{"formula": "YClBr2", "sg": "#12", "case": "substitutional Te impurity at the Br site, 1-in-16 replacement", "xc": "r²SCAN+D3(BJ)", "ΔE_sub [eV]": 2.95}